Simulation summary

Formula  System  Method  Remark  a_iso(²⁷Al) [MHz]  ²⁷Al anisotropic hyperfine constant b (A∥ = a + 2b) [MHz]
2H-AlN  Zr_Al-Zr_Al complex, charge +1, spin 1/2, about Cs symmetry, nucleus: Al with 4 N at 1.88 to 1.89 Å, 3.19 Å from the atom with the most spin, mean of 2 alike  HSE  the isotropic part lacks core polarization  11.3  0.66